{"formula": "rhombohedral BaSeSO6", "sg": "R3", "case": "-0.8% biaxial strain in the (0001) plane", "xc": "r2SCAN+D3(BJ)", "lowest optical-branch frequency at the BZ center (negative for an imaginary mode) [1/cm]": 61.92}
{"formula": "tetragonal SnCa4P", "sg": "P4/mmm", "xc": "PET-MAD-S 1.6 (machine-learned potential)", "VRH shear modulus G [GPa]": 18.16, "Hill Young's modulus E_H [GPa]": 46.64, "elastic stiffness constant C11 [GPa]": 61.05, "elastic stiffness constant C12 [GPa]": 30.12, "elastic stiffness constant C13 [GPa]": 16.24, "elastic stiffness constant C33 [GPa]": 76.38}
{"formula": "Ca2SrZr2O7", "sg": "I4/mmm", "xc": "r2SCAN", "mean atomic volume [Å³/atom]": 14}
{"formula": "La2YCuO6", "sg": "P2/m", "xc": "r2SCAN+D3(BJ)", "remark": "doubtful: it includes the strain energy of another functional's geometry", "formation energy [eV atom⁻¹]": -3.0}
{"formula": "tetragonal RuNb2", "sg": "I4/mcm", "case": "on the lattice of Nb2Fe", "xc": "PBEsol", "density of electronic states g(E) within roughly 0.2 eV on either side of the Fermi level [states/eV per atom]": 0.997}
{"formula": "tetragonal Cu2BeGeTe4", "sg": "I-42m", "case": "on the lattice of BeCu2SiTe4", "xc": "PBEsol", "density of electronic states g(E) within roughly 0.2 eV on either side of the Fermi level [states/eV per atom]": 0.165}
{"formula": "rhombohedral In2Zn2MgO6", "sg": "R3m", "case": "+1% biaxial strain in the (11-20) plane", "xc": "PBEsol", "remark": "without LO-TO splitting", "highest-frequency Γ mode without LO–TO splitting [1/cm]": 698}
{"formula": "cubic NaKRbAs", "sg": "F-43m", "xc": "PBEsol", "lowest optical-branch frequency at the BZ center (negative for an imaginary mode) [1/cm]": 71.33, "signed birefringence (n_ε − n_ω)": 0.000}
{"formula": "cubic AlY2Mg", "sg": "Fm-3m", "xc": "r2SCAN", "mean atomic volume [Å³/atom]": 25}
{"formula": "KNa2BiBr6", "sg": "R3", "xc": "PBEsol", "calculated E_gap [eV]": 3.6}
{"formula": "marcasite-type iron diselenide", "sg": "Pnnm", "case": "at 2 GPa", "xc": "TPSSh", "calculated E_gap [eV]": 1.4, "measured": "FeSe2 (Pnnm) at ambient pressure: band gap 0.9 eV"}
{"formula": "trigonal SnGeSiO6", "sg": "P312", "xc": "HSE06", "remark": "without LO-TO splitting", "highest-frequency Γ mode without LO–TO splitting [1/cm]": 798}
{"formula": "tetragonal Ru2CaGeAs", "sg": "I4mm", "xc": "optB88-vdW", "density of electronic states g(E) within roughly 0.2 eV on either side of the Fermi level [states/eV per atom]": 0.573, "VRH shear modulus G [GPa]": 51.43, "Hill Young's modulus E_H [GPa]": 132.5, "elastic stiffness constant C11 [GPa]": 188.4, "elastic stiffness constant C12 [GPa]": 80.51, "elastic stiffness constant C13 [GPa]": 68.01}
{"formula": "WMn2Ga", "sg": "Fm-3m", "xc": "HSE06", "remark": "without LO-TO splitting", "highest-frequency Γ mode without LO–TO splitting [1/cm]": 219}
{"formula": "In3GaSe6", "sg": "R3", "xc": "r2SCAN", "formation energy [eV atom⁻¹]": -0.6}
{"formula": "rhombohedral Al6TeO12", "sg": "R-3", "xc": "SevenNet-l3i5 (machine-learned potential)", "mean atomic volume [Å³/atom]": 9}
{"formula": "tetragonal Cd2AsI", "sg": "I-42d", "xc": "PBEsol+D3", "remark": "doubtful", "harmonic average of the effective mass of holes over crystal directions [m_e]": 0.199}
{"formula": "triclinic ordered Mo0.5W0.5O3", "sg": "P-1", "xc": "r2SCAN", "incompressibility [GPa]": 43}
{"formula": "rhombohedral ordered Mg0.2Cd0.8Se", "sg": "R3m", "xc": "PBEsol", "elastic stiffness constant C13 [GPa]": 35.98, "elastic stiffness constant C33 [GPa]": 79.84, "elastic stiffness constant C44 [GPa]": 13.25, "Poisson's ratio (Hill)": 0.364, "polycrystalline longitudinal sound velocity [km/s]": 3.704, "polycrystalline transverse sound velocity [km/s]": 1.715}
{"formula": "TiCr2SiC4", "sg": "P3m1", "xc": "optPBE-vdW", "remark": "doubtful: the average over energy may be far from the value at the Fermi level itself, and can even change the other way", "density of electronic states g(E) within roughly 0.2 eV on either side of the Fermi level [states/eV per atom]": 0.388}
{"formula": "monoclinic RhTi", "sg": "P2/m", "xc": "PBEsol", "lowest optical-branch frequency at the BZ center (negative for an imaginary mode) [1/cm]": 92.92}
{"formula": "rhombohedral Zr3SeS2", "sg": "R32", "xc": "OFR2", "calculated E_gap [eV]": 0.0}
{"formula": "Pd5Ge", "sg": "C2/m", "xc": "PBEsol", "density of electronic states g(E) within roughly 0.2 eV on either side of the Fermi level [states/eV per atom]": 0.626}
{"formula": "rock-salt SrSe", "sg": "Fm-3m", "xc": "PBEsol", "VRH shear modulus G [GPa]": 29.24, "Hill Young's modulus E_H [GPa]": 72.25, "elastic stiffness constant C11 [GPa]": 106.8, "elastic stiffness constant C12 [GPa]": 14.84, "elastic stiffness constant C44 [GPa]": 21.43, "highest zone-center phonon frequency of the computed cell [1/cm]": 148.8}
{"formula": "In3NP2", "sg": "C222", "xc": "r2SCAN", "calculated E_gap [eV]": 0.0}
{"formula": "tetragonal Ni2Co5Mn", "sg": "I4/mmm", "xc": "WC", "density of electronic states g(E) within roughly 0.2 eV on either side of the Fermi level [states/eV per atom]": 1.192, "near-E_F spin polarization [%]": -34.05, "largest local magnetic moment (spin contribution) [Bohr magnetons]": 2.779}
{"formula": "CaRu2Zn2B", "sg": "P4/mmm", "xc": "PBEsol", "density of electronic states g(E) within roughly 0.2 eV on either side of the Fermi level [states/eV per atom]": 0.669, "VRH shear modulus G [GPa]": 56.68, "Hill Young's modulus E_H [GPa]": 147.9, "elastic stiffness constant C11 [GPa]": 305.6, "elastic stiffness constant C12 [GPa]": 48.04, "elastic stiffness constant C13 [GPa]": 69.79}
{"formula": "tetragonal beryllium telluride (BeTe)", "sg": "P42/mnm", "xc": "PBEsol", "ε_s": 8}
{"formula": "tetragonal B5N4P", "sg": "I-4", "case": "+1.6% uniaxial strain along [001]", "xc": "r2SCAN", "mean atomic volume [Å³/atom]": 7}
{"formula": "Gd2Mn2Si5Ge", "sg": "Amm2", "xc": "HSE06", "calculated E_gap [eV]": 0.0}
{"formula": "trigonal ordered Sn0.25Si0.25Ge0.5", "sg": "P3m1", "case": "at 1.5 GPa", "xc": "MVS", "calculated E_gap [eV]": 0.2}
{"formula": "HfAu2Mg", "sg": "P4/mmm", "xc": "PBEsol", "remark": "without LO-TO splitting", "highest-frequency Γ mode without LO–TO splitting [1/cm]": 243}